| compound | space group | case | functional | vacuum work function [eV] |
|---|---|---|---|---|
| Zr$_3$SiN(100) | Cmcm | 6.9 Å film | r2SCAN+SOC | 3.1 |
| Fe4Pt3Pd2 | C2/m | (001) surface, 23.0 Å film | r2SCAN+rVV10 | 4.9 |
| Mg$_2$IrSi$_2$(100) | P4/mbm | 15.5 Å film | PBEsol | 4.2 |
| SrLa$_2$Cu$_6$ | - | slab model of the (10$\bar{1}$0) surface, about 13 Å thick ({11-20} on the underlying hexagonal axes), with Ni for the outermost Cu | WC | 2.9 |